HSE06 hybrid DFT gives Al₃InMg₂O₈ (space group #166) a calculated lowest direct bandgap of 5.428 eV. DFT (PBEsol) predicts that GeHfO4 (space group Cmmm) has a hole effective mass (harmonic mean over directions) of 1.677 m_0, a G_VRH of 115.4 GPa, a VRH-averaged elastic modulus E of 297.1 GPa, a Poisson's ratio (Voigt–Reuss–Hill average) of 0.287 and a vL (polycrystal) of 6.997 km/s. vdW-DF2 gives Ba₂HN₂ (space group #15) a ΔHf of -0.85 eV atom⁻¹. HSE06 hybrid DFT gives Ca₄ClIP₂ (space group #166) (remark: without LO-TO splitting) a maximum zone-center phonon frequency (no LO-TO splitting) of 316 cm⁻¹. HSE06+BSE gives O₄SiTi (space group #88) (cell parameters taken from ZrSiO₄) a binding energy of the first direct exciton of 0.618 eV, a lowest optically allowed excitonic transition energy of 3.263 eV and a refractive index at 589 nm including excitonic effects of 2.523. PBEsol+DMFT gives As₂Cu₂Ti (space group #164) (cell parameters taken from Cu₂HfAs₂) a largest long-lived d-shell local moment in the paramagnetic state of 0.178 Bohr magnetons, a largest instantaneous d-electron local moment of 1.597 Bohr magnetons and a mass enhancement factor of 1.204. PET-MAD-S 1.6+D3(BJ) (machine-learned potential) gives Ca₂F₆Sr (space group #162) a ΔHf of -4.18 eV atom⁻¹. MACE-MPA-0 (machine-learned potential) gives Zr2ZnGe (space group P4/mmm) a stiffness matrix element C11 of 110.2 GPa, a stiffness matrix element C12 of 100.9 GPa, a stiffness matrix element C13 of 90.94 GPa, a stiffness matrix element C33 of 164.6 GPa and a stiffness matrix element C44 of 43.13 GPa.